First-principles data

Task: estimate the r²SCAN+rVV10 result for (Se7S)(SCl2)(SeCl2) (P1).
Answer: density 3.57 g/cm³ and cohesive energy 2.46 eV/atom